{"compound": "Ti vacancy in a stack of monoclinic HfO2(010) between TiN(001) electrodes", "system": "in the electrode's outer plane at interface 1, at a site bonded to 5 N + 1 O, 9.4×10¹³ per cm²", "method": "HSE06", "remark": "one site in one model; only its sign was checked against measurements", "shift of the electron barrier (positive if the effective work function rises) [eV]": 0.44}